DFT results

At the DFT (PBE) level, the (11-20) surface plane of Ni2PtSi6 in No. 164 (5.9 Å film) shows a density of electronic states g(E) within roughly 0.2 eV on either side of the Fermi level of 0.519 states/eV per atom.

At the r2SCAN meta-GGA level, the (0001) surface plane of IrRu in No. 164 (8.6 Å film) shows a density of electronic states g(E) within roughly 0.2 eV on either side of the Fermi level of 0.846 states/eV per atom.

According to DFT (PBEsol), MoWS3Se in No. 8 has a theoretical smallest direct gap of 1.479 eV.

According to HSE06@PBE, ZrSiC2 in No. 160 has a theoretical maximum bandgap in the neighbourhood of the Fermi energy of 1.914 eV and a theoretical electronic gap between occupied and empty levels of 1.914 eV.

According to HSE06@PBE, the (11-20) surface plane of ilmenite-type MgSiO3 (9.6 Å film) has a theoretical Eg of 5.28 eV. When bulk MgSiO3 (enstatite, Pbca) is measured, the band gap is 8.8 eV (300 K, normal-incidence specular reflectance).

According to r2SCAN meta-GGA, ordered Mg0.5Cd0.5S in No. 8 has a mean electronic dielectric constant ε∞ of 4.499 and a directionally averaged long-wavelength refractive index of 2.121.

According to DFT (PBE), Ti3NbCN3 in R3m has a ΔHf of -1.41 eV per atom.

According to DFT (PBE), a chlorine-for-sulfur substitution in marcasite FeS2 (1 in 16) has a cell spin magnetic moment of 0.990 μ_B and a maximum atom-resolved spin moment of 0.305 μ_B.

At the PBE+D3(BJ) level, ordered InSe0.5S0.5 in No. 156 shows a cell length a of 3.960 Å, a c-axis lattice parameter of 16.35 Å, a density ρ of 5.098 g/cc, a nearest-neighbor distance averaged over all atoms of 2.598 Å and an average distance from Se to its 3 nearest neighbors of 2.640 Å.

According to SevenNet-0 (machine-learned potential), NiCoFe in No. 107 (remark: doubtful: it relaxed to a cell whose proportions differ from the given one's by over 8%; without LO-TO splitting) has a maximum zone-center phonon frequency (no LO-TO splitting) of 239 1/cm.

At the PET-OMAD-S (machine-learned potential) level, ZnCdSSe in No. 156 shows a ΔHf of -0.66 eV per atom.

According to HSEsol, a neutral hafnium interstitial in TiZr2HfO8 in No. 121 (24-atom cell) has a theoretical maximum bandgap in the neighbourhood of the Fermi energy of 3.229 eV and a theoretical electronic gap between occupied and empty levels of 0.472 eV.